HSE06 gives Li on Ga's site next to Sn on Ga's site in wurtzite GaN in P63mc (in its lowest form at each charge) (remark: the spin is unsure; not checked against measurements) a formation energy relative to the unstrained crystal at -1.5% hydrostatic volume strain, charge +1, Fermi energy at the valence band edge of 171 meV, a formation energy relative to the unstrained crystal at +1.5% hydrostatic volume strain, charge +1, Fermi energy at the valence band edge of -175 meV, a change in defect formation energy at -2% biaxial strain in the (001) plane for charge state +1, with the Fermi level at the VBM of 372 meV, a change in defect formation energy at +2% biaxial strain in the (001) plane for charge state +1, with the Fermi level at the VBM of -328 meV, a formation energy at -1% strain under [100] uniaxial stress relative to the unstrained crystal, charge state +1, energetically most favourable orientation, Fermi level at the valence band maximum of 96 meV and a formation energy at +1% strain under [100] uniaxial stress relative to the unstrained crystal, charge state +1, energetically most favourable orientation, Fermi level at the valence band maximum of -45 meV.
HSE06 predicts that a magnesium-for-silicon substitution neighboring a vanadium-for-silicon substitution in 4H-SiC (global-minimum configuration found for each charge state) (remark: not checked against measurements) has a formation energy relative to the unstrained crystal at -1.5% hydrostatic volume strain, charge -1, Fermi energy at the valence band edge of 208 meV, a formation energy relative to the unstrained crystal at +1.5% hydrostatic volume strain, charge -1, Fermi energy at the valence band edge of -206 meV, a change in defect formation energy at -2% biaxial strain in the (001) plane for charge state -1, with the Fermi level at the VBM of 488 meV, a change in defect formation energy at +2% biaxial strain in the (001) plane for charge state -1, with the Fermi level at the VBM of -706 meV, a formation energy at -1% strain under [100] uniaxial stress relative to the unstrained crystal, charge state -1, energetically most favourable orientation, Fermi level at the valence band maximum of 42 meV and a formation energy at +1% strain under [100] uniaxial stress relative to the unstrained crystal, charge state -1, energetically most favourable orientation, Fermi level at the valence band maximum of -162 meV.
HSE06 predicts that a germanium-for-aluminum substitution neighboring a germanium-for-aluminum substitution (GeAl–GeAl) in wurtzite AlN in P6$_3$mc (global-minimum configuration found for each charge state) (remark: the pair may not be bound; not checked against measurements) has a formation energy relative to the unstrained crystal at -1.5% hydrostatic volume strain, charge +2, Fermi energy at the valence band edge of 36 meV, a formation energy relative to the unstrained crystal at +1.5% hydrostatic volume strain, charge +2, Fermi energy at the valence band edge of -33 meV, a change in defect formation energy at -2% biaxial strain in the (001) plane for charge state +2, with the Fermi level at the VBM of -316 meV, a change in defect formation energy at +2% biaxial strain in the (001) plane for charge state +2, with the Fermi level at the VBM of 347 meV, a formation energy at -1% strain under [100] uniaxial stress relative to the unstrained crystal, charge state +2, energetically most favourable orientation, Fermi level at the valence band maximum of -67 meV and a formation energy at +1% strain under [100] uniaxial stress relative to the unstrained crystal, charge state +2, energetically most favourable orientation, Fermi level at the valence band maximum of 64 meV.
HSE06 gives a carbon-for-oxygen substitution neighboring the copper interstitial (C$_{\mathrm{O}}$–Cu$_{\mathrm{i}}$) in corundum (Al$_2$O$_3$) (global-minimum configuration found for each charge state) (remark: the supercell may bias an open shell's anisotropy; not checked against measurements) a formation energy change ΔE$_{form}$ of the defect in charge state 0 for a -1.5% hydrostatic change in cell volume of 387 meV, a formation energy change ΔE$_{form}$ of the defect in charge state 0 for a +1.5% hydrostatic change in cell volume of -378 meV, a change in defect formation energy at -2% biaxial strain in the (001) plane for charge state 0 of 556 meV, a change in defect formation energy at +2% biaxial strain in the (001) plane for charge state 0 of -521 meV, a change in defect formation energy at -1% strain under uniaxial stress along [100] for charge state 0, most favorable orientation of 71 meV and a change in defect formation energy at +1% strain under uniaxial stress along [100] for charge state 0, most favorable orientation of -114 meV.
HSE06 predicts that a gallium-for-silicon substitution neighboring a nitrogen-for-oxygen substitution (GaSi–NO) in α-quartz SiO$_2$ (global-minimum configuration found for each charge state) (remark: the supercell may bias an open shell's anisotropy; not checked against measurements) has a formation energy change ΔE$_{form}$ of the defect in charge state 0 for a -1.5% hydrostatic change in cell volume of 46 meV, a formation energy change ΔE$_{form}$ of the defect in charge state 0 for a +1.5% hydrostatic change in cell volume of -44 meV, a change in defect formation energy at -2% biaxial strain in the (001) plane for charge state 0 of 128 meV, a change in defect formation energy at +2% biaxial strain in the (001) plane for charge state 0 of -126 meV, a change in defect formation energy at -1% strain under uniaxial stress along [100] for charge state 0, most favorable orientation of -1 meV and a change in defect formation energy at +1% strain under uniaxial stress along [100] for charge state 0, most favorable orientation of -58 meV.
HSE06 gives Sn on In's site in zinc-blende InP in F-43m (in its lowest form at each charge) a formation energy relative to the unstrained crystal at -1.5% hydrostatic volume strain, charge +1, Fermi energy at the valence band edge of 10 meV, a formation energy relative to the unstrained crystal at +1.5% hydrostatic volume strain, charge +1, Fermi energy at the valence band edge of -8 meV, a change in defect formation energy at -2% biaxial strain in the (001) plane for charge state +1, with the Fermi level at the VBM of 87 meV, a change in defect formation energy at +2% biaxial strain in the (001) plane for charge state +1, with the Fermi level at the VBM of 116 meV, a formation energy relative to the unstrained crystal at -1% strain under [110] uniaxial stress, charge +1, Fermi energy at the valence band edge of 54 meV and a formation energy relative to the unstrained crystal at +1% strain under [110] uniaxial stress, charge +1, Fermi energy at the valence band edge of 30 meV.
HSE06 predicts that a vanadium-for-zinc substitution in B4 ZnO (global-minimum configuration found for each charge state) (remark: not checked against measurements) has a formation energy relative to the unstrained crystal at -1.5% hydrostatic volume strain, charge +1, Fermi energy at the valence band edge of 35 meV, a formation energy relative to the unstrained crystal at +1.5% hydrostatic volume strain, charge +1, Fermi energy at the valence band edge of -34 meV, a change in defect formation energy at -2% biaxial strain in the (001) plane for charge state +1, with the Fermi level at the VBM of 94 meV, a change in defect formation energy at +2% biaxial strain in the (001) plane for charge state +1, with the Fermi level at the VBM of -105 meV, a formation energy at -1% strain under [100] uniaxial stress relative to the unstrained crystal, charge state +1, energetically most favourable orientation, Fermi level at the valence band maximum of 31 meV and a formation energy at +1% strain under [100] uniaxial stress relative to the unstrained crystal, charge state +1, energetically most favourable orientation, Fermi level at the valence band maximum of 2 meV.
HSE06 predicts that an arsenic-for-gallium substitution (AsGa) in zinc-blende GaP in F$\bar{4}$3m (global-minimum configuration found for each charge state) (remark: the same atoms are lower as another defect; not checked against measurements) has a formation energy relative to the unstrained crystal at -1.5% hydrostatic volume strain, charge +2, Fermi energy at the valence band edge of 34 meV, a formation energy relative to the unstrained crystal at +1.5% hydrostatic volume strain, charge +2, Fermi energy at the valence band edge of -33 meV, a change in defect formation energy at -2% biaxial strain in the (001) plane for charge state +2, with the Fermi level at the VBM of 209 meV, a change in defect formation energy at +2% biaxial strain in the (001) plane for charge state +2, with the Fermi level at the VBM of 219 meV, a formation energy relative to the unstrained crystal at -1% strain under [110] uniaxial stress, charge +2, Fermi energy at the valence band edge of 132 meV and a formation energy relative to the unstrained crystal at +1% strain under [110] uniaxial stress, charge +2, Fermi energy at the valence band edge of 54 meV.
HSE06 gives a tantalum-for-hafnium substitution neighboring the hydrogen interstitial (Ta$_{\mathrm{Hf}}$–H$_{\mathrm{i}}$) in ordered Hf$_{0.5}$Zr$_{0.5}$O$_2$ in Pc (chemically ordered alloy, most stable configuration at every charge state) (remark: the supercell may bias an open shell's anisotropy; not checked against measurements) a formation energy relative to the unstrained crystal at -1.5% hydrostatic volume strain, charge -1, Fermi energy at the valence band edge of 32 meV, a formation energy relative to the unstrained crystal at +1.5% hydrostatic volume strain, charge -1, Fermi energy at the valence band edge of -35 meV, a change in defect formation energy at -2% biaxial strain in the (001) plane for charge state -1, with the Fermi level at the VBM of -173 meV, a formation energy relative to the unstrained crystal at -1% strain under [100] uniaxial stress, charge -1, Fermi energy at the valence band edge of -52 meV and a formation energy relative to the unstrained crystal at +1% strain under [100] uniaxial stress, charge -1, Fermi energy at the valence band edge of 41 meV.
HSE06 predicts that a zinc divacancy (VZn–VZn) in zinc-blende ZnSe in F$\bar{4}$3m (global-minimum configuration found for each charge state) (remark: not checked against measurements) has a formation energy relative to the unstrained crystal at -1.5% hydrostatic volume strain, charge -2, Fermi energy at the valence band edge of -93 meV, a formation energy relative to the unstrained crystal at +1.5% hydrostatic volume strain, charge -2, Fermi energy at the valence band edge of 61 meV, a ΔE$_f$ at -2% biaxial strain in the (001) plane, lowest-energy defect orientation, q = -2, E$_F$ = E$_{VBM}$ of -376 meV, a ΔE$_f$ at +2% biaxial strain in the (001) plane, lowest-energy defect orientation, q = -2, E$_F$ = E$_{VBM}$ of -208 meV, a formation energy at -1% strain under [110] uniaxial stress relative to the unstrained crystal, charge state -2, energetically most favourable orientation, Fermi level at the valence band maximum of -178 meV and a formation energy at +1% strain under [110] uniaxial stress relative to the unstrained crystal, charge state -2, energetically most favourable orientation, Fermi level at the valence band maximum of -56 meV.
HSE06 gives substitutional iron (FeGe) in Ge-I (global-minimum configuration found for each charge state) (remark: the spin is unsure) a formation energy relative to the unstrained crystal at -1.5% hydrostatic volume strain, charge -1, Fermi energy at the valence band edge of 14 meV, a formation energy relative to the unstrained crystal at +1.5% hydrostatic volume strain, charge -1, Fermi energy at the valence band edge of -15 meV, a ΔE$_f$ at -2% biaxial strain in the (001) plane, lowest-energy defect orientation, q = -1, E$_F$ = E$_{VBM}$ of -102 meV, a ΔE$_f$ at +2% biaxial strain in the (001) plane, lowest-energy defect orientation, q = -1, E$_F$ = E$_{VBM}$ of -222 meV, a formation energy at -1% strain under [110] uniaxial stress relative to the unstrained crystal, charge state -1, energetically most favourable orientation, Fermi level at the valence band maximum of -66 meV and a formation energy at +1% strain under [110] uniaxial stress relative to the unstrained crystal, charge state -1, energetically most favourable orientation, Fermi level at the valence band maximum of -54 meV.
HSE06 gives F on O's site next to La on Zr's site in ZrSiO4 in I41/amd (in its lowest form at each charge) (remark: the supercell may bias an open shell's anisotropy; not checked against measurements) a formation energy relative to the unstrained crystal at -1.5% hydrostatic volume strain, charge +1, Fermi energy at the valence band edge of 382 meV, a formation energy relative to the unstrained crystal at +1.5% hydrostatic volume strain, charge +1, Fermi energy at the valence band edge of -374 meV, a change in defect formation energy at -2% biaxial strain in the (001) plane for charge state +1, with the Fermi level at the VBM of 560 meV, a change in defect formation energy at +2% biaxial strain in the (001) plane for charge state +1, with the Fermi level at the VBM of -470 meV, a formation energy at -1% strain under [100] uniaxial stress relative to the unstrained crystal, charge state +1, energetically most favourable orientation, Fermi level at the valence band maximum of 100 meV and a formation energy at +1% strain under [100] uniaxial stress relative to the unstrained crystal, charge state +1, energetically most favourable orientation, Fermi level at the valence band maximum of -150 meV.
HSE06 predicts that a magnesium-for-aluminum substitution neighboring a vacant aluminum site (MgAl–VAl) in rhombohedral LaAlO$_3$ (global-minimum configuration found for each charge state) (remark: rough, as the host's stress is far from linear; not checked against measurements) has a formation energy relative to the unstrained crystal at -1.5% hydrostatic volume strain, charge -2, Fermi energy at the valence band edge of 241 meV, a formation energy relative to the unstrained crystal at +1.5% hydrostatic volume strain, charge -2, Fermi energy at the valence band edge of -259 meV, a change in defect formation energy at +2% biaxial strain in the (001) plane for charge state -2, with the Fermi level at the VBM of -964 meV, a formation energy at -1% strain under [100] uniaxial stress relative to the unstrained crystal, charge state -2, energetically most favourable orientation, Fermi level at the valence band maximum of -92 meV and a formation energy at +1% strain under [100] uniaxial stress relative to the unstrained crystal, charge state -2, energetically most favourable orientation, Fermi level at the valence band maximum of -160 meV.
HSE06 predicts that a hafnium-for-lanthanum substitution neighboring a vacant oxygen site (HfLa–VO) in hexagonal La$_2$O$_3$ in P$\bar{3}$m1 (global-minimum configuration found for each charge state) (remark: not checked against measurements) has a formation energy relative to the unstrained crystal at -1.5% hydrostatic volume strain, charge +3, Fermi energy at the valence band edge of -31 meV, a formation energy relative to the unstrained crystal at +1.5% hydrostatic volume strain, charge +3, Fermi energy at the valence band edge of 11 meV, a change in defect formation energy at -2% biaxial strain in the (001) plane for charge state +3, with the Fermi level at the VBM of -206 meV, a change in defect formation energy at +2% biaxial strain in the (001) plane for charge state +3, with the Fermi level at the VBM of 374 meV, a formation energy at -1% strain under [100] uniaxial stress relative to the unstrained crystal, charge state +3, energetically most favourable orientation, Fermi level at the valence band maximum of 64 meV and a formation energy at +1% strain under [100] uniaxial stress relative to the unstrained crystal, charge state +3, energetically most favourable orientation, Fermi level at the valence band maximum of 54 meV.
HSE06 predicts that Ti on Hf's site next to a vacancy of O in monoclinic HfO2 in P21/c (in its lowest form at each charge) (remark: the supercell may bias an open shell's anisotropy; not checked against measurements) has a formation energy change ΔE$_{form}$ of the defect in charge state 0 for a -1.5% hydrostatic change in cell volume of -69 meV, a formation energy change ΔE$_{form}$ of the defect in charge state 0 for a +1.5% hydrostatic change in cell volume of 66 meV, a change in defect formation energy at -2% biaxial strain in the (001) plane for charge state 0 of -137 meV, a change in defect formation energy at +2% biaxial strain in the (001) plane for charge state 0 of 49 meV, a formation energy change ΔE$_{form}$ of the defect in charge state 0 (uniaxial stress ∥ [100], -1% strain) of -9 meV and a formation energy change ΔE$_{form}$ of the defect in charge state 0 (uniaxial stress ∥ [100], +1% strain) of 5 meV.